First-principles data

ordered GaTe0.5Se0.5 in R3m, nanosheet, 3-layer-thick film by PBE+D3(BJ) -> cleaving energy 0.3 J/m^2
ordered GeS0.5Se0.5 in P2_1/m, nanosheet, 1 layer thick by rev-vdW-DF2 -> cleaving energy 0.5 J/m^2
BiSbSe2Te in R3m, nanosheet, 2-layer-thick film by PBE+D3(BJ) -> cleaving energy 0.4 J/m^2
LuVS6 in Pm, nanosheet, 2-layer-thick film by PBE+D3(BJ) -> cleaving energy 0.5 J/m^2
r-BN in R3m, sheet, 3 layers by LDA -> cleaving energy 0.2 J/m^2
Cd2AsBr in R3m, sheet, 2 layers by PET-OMat-S+D3(BJ) (machine-learned potential) -> cleaving energy 0.3 J/m^2
CuSnO2 in P4mm, nanosheet, 3-layer-thick film by r²SCAN+D3(BJ) -> cleaving energy 0.3 J/m^2
HfZrS2Se2 in P2/m, nanosheet, 1 layer thick by PBE+D3(BJ) -> cleaving energy 0.4 J/m^2